First-principles data

With r2SCAN+rVV10, we obtain for initially bare Au(100), after adsorbing 3.0 Br per nm² (1.34 nm² cell) (remark: from a provisional projection) a ⟨ICOHP⟩ of Br–Au bonds, added Br bound to 2 Au of -1.54 eV and a mean ICOBI per Br–Au bond, added Br with 2 Au neighbours of 0.27.